Calculations on SnBi2SeS2 [Immm] with SCAN (remark: doubtful: it includes the strain energy of another functional's geometry) yield an energy of mixing from SnBi2Se3 and SnBi2S3 in the Immm structure of 11.33 meV/atom.